Computed values

WRu3 (space group P2/m), on the lattice of WMo3 by PBEsol => average DOS within approximately ±0.2 eV of the Fermi level 0.984 states/eV per atom, avg. Fermi velocity v_F 3.254 10⁵ m/s
ZrTi2HfSi4 (space group Pmmm) by PBE => average DOS within approximately ±0.2 eV of the Fermi level 0.547 states/eV per atom
ZrSiGeC (space group R3m) by PET-OMAD-S (machine-learned potential) => elastic modulus C44 10.22 GPa, Poisson's ratio (Hill) 0.413, longitudinal wave speed c_L in a polycrystal 5.448 km/s, v_t (polycrystal) 2.099 km/s, elastic Debye temperature θ_D 268.7 K
TiW4Ru5 (space group P4/mmm), on the lattice of TiNb4Ru5 by r2SCAN => average distance from each atom to its closest neighbor 2.711 Å, mean distance d_avg of the 14 nearest atoms from the W site 2.921 Å
Ga4N3As (space group P3m1), uniaxially strained by -1.5% along [1-100] by GFN1-xTB (tight binding) => strain energy 1.149 meV/atom, uniaxial stress (tension positive) -1.590 GPa
B3N2P (space group Cm) by MACE-MPA-0+D3(BJ) (machine-learned potential) (remark: doubtful: it relaxed to a cell whose proportions differ from the given one's by over 8%) => lowest Γ-point phonon frequency excluding acoustic modes (imaginary reported as negative) 220.0 1/cm
Zn4MgO5 (space group P3m1), uniaxially strained by +1% along [1-100] by rigid-ion Morse (force field) => strain energy 0.362 meV/atom, uniaxial stress (tension positive) 0.999 GPa
NbTiSi2 (space group Immm), uniaxially strained by -2.4% along [010] by PBEsol => lowest Γ-point phonon frequency excluding acoustic modes (imaginary reported as negative) 89.35 1/cm
VSiO4 (space group I4_1md) by r2SCAN+rVV10 => net spin moment 0.17 μB per atom
Cd4PtAuLi2 (space group R3m) by PET-OMAD-S (machine-learned potential) => ΔH_f -0.31 eV atom⁻¹
ZnCd2Te3 (space group Imm2), -1% isotropic strain within the (010) plane by HSE06@PBE => calculated band gap 1.59 eV
FeRu (space group Pm-3m) by MACE-MPA-0 (machine-learned potential) => Hill shear modulus 93.94 GPa, Hill Young's modulus E_H 245.4 GPa, elastic modulus C11 259.9 GPa, elastic modulus C12 186.5 GPa, elastic modulus C44 172.7 GPa, Poisson's ratio (Hill) 0.306